Simulation summary

Ti₅Co in P4/mmm, tetragonal by DFT (r2SCAN) => computed energy band gap 0.0 eV
AuAsS₂ in P-1, triclinic by DFT (PBEsol) => formation energy from the elements 0.0 eV per atom